Calculated properties

[optB88-vdW] Sn4S6TeSe (P1) (remark: doubtful: it includes the strain energy of another functional's geometry): energy of mixing from Sn2S3Se and Sn2S3Te in the P-1 structure = 9.838 meV/atom